1. rhombohedral PbSnSTe [R3m, no. 160], (11-20) face, film thickness 8.8 Å: PBE0@PBE electron affinity χ 3.13 eV
2. rutile MgF2 [P42/mnm], (001) surface, 6.0 Å film: HSE06@PBE electron affinity χ 1.65 eV
3. trigonal CdHgSeTe [P3m1, no. 156], (11-20) face, film thickness 8.8 Å: PBEsol electron affinity χ 4.03 eV
4. monoclinic NaBiO2 (sodium bismuth oxide) [C2/c, no. 15], (001) face, film thickness 9.6 Å: revPBE electron affinity χ 2.31 eV